DFT results

Ti3C2F [P-4m2], nitrogen at the carbon position (N(C)), 12.5% N doping
functional: PBEsol
a-axis lattice constant: 2.901 Å
c: 7.885 Å
average of the 6 shortest interatomic distances from the doping site: 2.181 Å
volumetric strain based on volume per atom: -1.579 %

Sr2TiSnO6 [P4/mbm]
functional: r²SCAN
a-axis lattice constant: 5.604 Å
c: 8.040 Å
ρ_calc: 5.759 g/cm^3
mean NN distance: 2.111 Å
minimum nearest-neighbour distance: 1.945 Å

WHfO4 [Cmmm]
functional: PBE
a-axis lattice constant: 6.819 Å
length of lattice vector b: 6.995 Å
c: 3.063 Å

TaRuSb [F-43m], W substituting for Ta, 1 in 8
functional: PBEsol
a-axis lattice constant: 6.115 Å
average of the 4 shortest interatomic distances from the doping site: 2.618 Å
volumetric strain based on volume per atom: -0.380 %

TaWS2Se2 [P3m1], arsenic at the selenium position (As(Se)) (next to 3 Ta), 25% As doping
functional: PBE+D3(BJ)
a-axis lattice constant: 3.233 Å
c: 12.62 Å
average of the 3 shortest interatomic distances from the doping site: 2.788 Å
volumetric strain based on volume per atom: -1.569 %

GaF3 [R-3c], Cd substituting for Ga, 1 in 8
functional: r²SCAN
a-axis lattice constant: 4.961 Å
c: 13.36 Å
average of the 6 shortest interatomic distances from the doping site: 2.110 Å
volumetric strain based on volume per atom: 2.936 %

ZrTa2C3 [Pmmn], nitrogen at the carbon position (N(C)) (next to 2 Ta and 4 Zr), 8.33% N doping
functional: r²SCAN
a-axis lattice constant: 3.207 Å
length of lattice vector b: 4.532 Å
c: 9.628 Å
average of the 6 shortest interatomic distances from the doping site: 2.305 Å
volumetric strain based on volume per atom: -0.496 %

RbNa2BO3 [Pmmn], Si substituting for B, 1 in 4
functional: r²SCAN
a-axis lattice constant: 5.712 Å
length of lattice vector b: 6.237 Å
c: 5.589 Å
average of the 3 shortest interatomic distances from the doping site: 1.625 Å
volumetric strain based on volume per atom: 4.719 %

Zn6S5Se [P3m1], As substituting for S (site 1 of 5), 6.67% As
functional: r²SCAN
a-axis lattice constant: 3.835 Å
c: 19.05 Å
average of the 4 shortest interatomic distances from the doping site: 2.388 Å
volumetric strain based on volume per atom: 0.697 %

H2CdGeO4 [Pm]
functional: PBEsol
a-axis lattice constant: 4.575 Å
length of lattice vector b: 3.040 Å
c: 5.140 Å

Ge3C [P3m1]
functional: PBE
a-axis lattice constant: 3.661 Å
c: 12.23 Å

ordered Ge0.875Si0.125 [R3], indium at the silicon position (In(Si)), 1-in-4 replacement
functional: PBEsol
a-axis lattice constant: 9.839 Å
c: 5.957 Å
average of the 4 shortest interatomic distances from the doping site: 2.672 Å
volumetric strain based on volume per atom: 1.215 %

BeSnAs2 [R3m]
functional: PBE
a-axis lattice constant: 4.005 Å
c: 19.80 Å
ρ_calc: 5.028 g/cm^3
mean NN distance: 2.410 Å
minimum nearest-neighbour distance: 2.343 Å

ordered In0.25Ga0.75Te [P3m1], silicon at the gallium position (Si(Ga)) (site 1 of 6), 5.56% Si doping
functional: r²SCAN+D3(BJ)
a-axis lattice constant: 4.130 Å
c: 34.20 Å
average of the 4 shortest interatomic distances from the doping site: 2.569 Å
volumetric strain based on volume per atom: -0.339 %

molybdenum monoarsenide [P63/mmc]
functional: PBEsol
a-axis lattice constant: 3.312 Å
c: 13.34 Å
ρ_calc: 8.953 g/cm^3
mean NN distance: 2.535 Å
minimum nearest-neighbour distance: 2.532 Å

RbLiO [P63/mmc]
functional: LDA
a-axis lattice constant: 3.411 Å
c: 8.526 Å
ρ_calc: 4.191 g/cm^3
mean NN distance: 2.280 Å
minimum nearest-neighbour distance: 1.969 Å